Simulation summary

zinc-blende Si0.5Ge0.5 [F-43m] / DFT-PBEsol / longitudinal wave velocity of the polycrystalline aggregate: 6.340 km/s / aggregate shear-wave velocity VS: 3.800 km/s / Debye temperature ΘD from the average sound velocity: 450.5 K
Mg4Ge2SnSiN8 [P1] / optB88-vdW (remark: doubtful: it includes the strain energy of another functional's geometry) / formation energy: -0.82 eV per atom
In3Al6CN8 [P1], far pair / DFT-PBEsol (remark: doubtful: the reference from which the result counts may be unsound) / defect–defect interaction energy (negative if attractive): -0.113 eV
GaP [R3m], cadmium substitutional on gallium (Cd_Ga), under +1.6% of biaxial strain in the (111) plane, 1 in 16 / DFT (LDA) / theoretical largest spacing between adjacent energy levels near the Fermi level: 0.837 eV / theoretical energy gap between occupied and unoccupied states: 0.000 eV; vs measured: undoped GaP (sphalerite, F-43m): band gap = 2.24 eV (298 K)
SiP, arsenic substitutional on phosphorus (As_P) (site 3 of 3) in a sheet, 1 in 18 / DFT-PBE / substitutional energy: 0.19 eV
In4AlB3Sb4As4 [Imm2] / PET-OMat-S (machine-learned potential) / bulk modulus K: 56 GPa
CoNiCu [I4mm], neutral Co vacancy, 27-atom cell, from the pure elements / PET-OMat-S (machine-learned potential) / defect formation enthalpy ΔHf: 1.35 eV
AlBN2 [P-4m2] / DFT (LDA) / mean atomic volume: 7.8 Å³/atom
ordered Sc0.5Ga0.5N [R-3m], aluminum substitutional on gallium (Al_Ga), under +1% of biaxial strain in the (0001) plane ({111} on the underlying cubic axes), 1 in 7 / DFT-PBE / theoretical largest spacing between adjacent energy levels near the Fermi level: 1.386 eV / theoretical energy gap between occupied and unoccupied states: 1.386 eV
GeBiSb3Te7 [P3m1], neutral antimony-site vacancy (V_Sb) (site 1 of 3), 36-atom cell / rev-vdW-DF2 / mean radial displacement of the defect's first coordination shell (positive outward): -0.027 angstrom / max. displacement of host atoms: 0.192 angstrom
α-cristobalite GeO2, nitrogen substitutional on oxygen (N_O), 1 in 16 / SevenNet-0 (machine-learned potential) / substitutional energy: 4.65 eV
Mg2Zn2STe3 [Pmm2] / PET-MAD-S 1.6 (machine-learned potential) / maximum zone-centre vibrational frequency of the computational cell: 340.0 cm^-1
CuMnSb [I-4m2], neutral antimony-site vacancy (V_Sb), 24-atom cell / DFT-HSE06 / total spin moment per cell: 0.234 μ_B / largest on-site spin moment: 4.360 μ_B
Si [C2/m] / DFT-PBEsol / theoretical energy gap between occupied and unoccupied states: 0.154 eV
TiTaRe2 [Fm-3m], tungsten substitutional on titanium (W_Ti), 1 in 8 / DFT-PBE / a: 6.327 angstrom / average distance from the dopant site to its 8 nearest neighbors: 2.729 angstrom / atomic volume change ΔΩ/Ω0: 0.069 %
TiTaRu2 [Fm-3m] / DFT-PBE (remark: doubtful) / density of states within about 0.2 eV of the Fermi energy: 0.873 states/eV per atom